Simulation summary

compound, case, method, remark, result
α-cristobalite SiO₂(101) with single silanols (one OH per surface Si) at 4.9 per nm², "reaction O-Ni(C5H5)* + HCOOH → O-Ni(O2CH)* + CpH (co-reactant's ligand exchange; following O-H* + NiCp2 → O-Ni(C5H5)* + CpH; the grafted Ni is bonded to one O of the surface), 1.63 nm² cell", r²SCAN+rVV10, "this method missed its lab check on barriers; a barrierless path may exist; a higher saddle may lie on the way; a spin crossing wasn't calculated; the path ends above the lowest product, and the step's own rise may be far lower", "maximum uphill energy along the full pathway through desorption, from any state to any later one 1.73 eV"
amorphous HfO₂ with a surface fluorine density of 6.7 nm⁻², "C atom (bonded to 3 H and C) of intact adsorbed acetic acid, coverage 0.84 per nm²", r²SCAN ΔSCF on r²SCAN+rVV10 geometries, "its lab check passed, but had no case like this; one small patch, and a learned potential made the glass; the surface is metastable, as it has a lower form; at best metastable, as a reacted form is lower; a bond of the surface opens", binding energy E_b of the carbon 1s level with respect to the vacuum level of the surface without adsorbates (calibrated to one measured line) 291.59 eV